crystal  symmetry  system  theory  distance from the K atom to its nearest neighbour, Te (charge -1) [Å]  displacement of the K atom from the lattice site (charge -1) [Å]
α-germanium(II) telluride  No. 160  substitutional K impurity at the Ge site (KGe)  HSE  3.20  0.21